formula; case; functional; result
intermediate minimum on the reaction profile for Ge–O scission by OH⁻ in the water-solvated GeO2 model cluster Ge(OH)3-OGe(OH)3; "4 further explicit waters, etchant at 1 mol/L, associative path; at this point: adduct"; ωB97M-V/SMD//B3LYP-D4; "Wiberg bond order (WBO) of the germanium–oxygen bond to the leaving group 0.53; IAO atomic charge at the Ge centre 1.71 e; IAO atomic charge on the departing O atom -0.94 e"
the second transition state in the aqueous cleavage of the Ge-O bond of Ge(OH)3-OGe(OH)3 (a cluster model of GeO2) by HF2⁻; "4 further explicit waters, etchant at 1 mol/L, associative path; at this point: H transfer"; ωB97M-V/SMD//B3LYP-D4; "Wiberg bond order (WBO) of the germanium–oxygen bond to the leaving group 0.43; IAO atomic charge at the Ge centre 1.76 e; IAO atomic charge on the departing O atom -0.84 e"
Ge(SiH3)3–OH in aqueous solution; starting species, no attack yet on the dash-marked bond; ωB97M-V/SMD//B3LYP-D4; "Wiberg bond order (WBO) of the germanium–oxygen bond to the leaving group 0.73; IAO atomic charge at the Ge centre 0.33 e; IAO atomic charge on the departing O atom -0.89 e; HOMO energy -9.252 eV; lowest virtual orbital energy εL (possibly a diffuse state) 0.746 eV"